DFT results

[DFT-r2SCAN] Sn2Ta2O7 [Fd-3m]: atomization energy per atom = 6.18 eV atom⁻¹
[DFT-r2SCAN] AuBe5-type ZrNi5: atomization energy per atom = 5.11 eV atom⁻¹
[DFT-r2SCAN] GdAgGe [P-62m]: atomization energy per atom = 4.26 eV atom⁻¹
[r²SCAN+rVV10] EuCdGeSe4 [Ama2]: atomization energy per atom = 3.69 eV atom⁻¹
[DFT-r2SCAN] CaGeO3 perovskite [Pnma]: atomization energy per atom = 5.34 eV atom⁻¹
[diffusion Monte Carlo] farringtonite magnesium orthophosphate [P21/c], on the r2SCAN structure: atomization energy per atom = 5.49 eV atom⁻¹
[DFT-r2SCAN] double perovskite cesium sodium iron chloride: atomization energy per atom = 3.34 eV atom⁻¹
[DFT-r2SCAN] β-strontium carbodiimide [R-3m]: atomization energy per atom = 5.72 eV atom⁻¹
[AFQMC] antifluorite rubidium(I) oxide, on the r2SCAN+rVV10 structure: atomization energy per atom = 2.54 eV atom⁻¹ [experiment: cohesive energy = 177.8 kcal/mol, or 2.57 eV per atom (atomization energy per formula unit)]
[DFT-r2SCAN] Bi4Si3O12 [I-43d]: atomization energy per atom = 5.19 eV atom⁻¹
[DFT-r2SCAN] Na2CdSnS4 [C2]: atomization energy per atom = 3.24 eV atom⁻¹
[DFT-r2SCAN] L12 Pd3Sn: atomization energy per atom = 4.37 eV atom⁻¹
[DFT-r2SCAN] Cu2CoSnS4 [I-42m]: atomization energy per atom = 3.90 eV atom⁻¹
[r²SCAN+rVV10] magnetite (triiron tetraoxide): atomization energy per atom = 5.42 eV atom⁻¹ [experiment: cohesive energy = 4.97 eV per atom (cubic, atomization enthalpy at 298 K, thermochemical cycle)]
[r²SCAN+rVV10] monoclinic sodium metathioantimonite: atomization energy per atom = 3.33 eV atom⁻¹
[DFT-r2SCAN] V2AlC MAX phase [P63/mmc]: atomization energy per atom = 5.72 eV atom⁻¹
[DFT-r2SCAN] full-Heusler Co2MnSi: atomization energy per atom = 4.81 eV atom⁻¹
[r²SCAN+rVV10] β-silver orthomolybdate: atomization energy per atom = 4.72 eV atom⁻¹
[DFT-r2SCAN] defect chalcopyrite HgGa2S4 [I-4]: atomization energy per atom = 3.22 eV atom⁻¹
[diffusion Monte Carlo] calcium dicarbide [I4/mmm], on the r2SCAN structure: atomization energy per atom = 5.86 eV atom⁻¹
[DFT-r2SCAN] CsBi3Se5 [Pnma]: atomization energy per atom = 2.91 eV atom⁻¹
[DFT-r2SCAN] LiSrAl3N4 [P-1]: atomization energy per atom = 5.07 eV atom⁻¹
[DFT-r2SCAN] rock-salt vanadium(II) oxide: atomization energy per atom = 5.97 eV atom⁻¹ [experiment: cohesive energy = 6.1555 eV per atom (cubic, 0 K)]
[DFT-r2SCAN] lacunar spinel AlV4S8 [F-43m]: atomization energy per atom = 4.74 eV atom⁻¹